Nb-Mo-Ru compound Nb₂MoRu [No. 123] / DFT (r2SCAN) / interband ε2 (3 eV) 22 / interband ε2 (5 eV) 18
Y2N [R-3m] / r2SCAN+rVV10 / net magnetic moment 0.00 μB/atom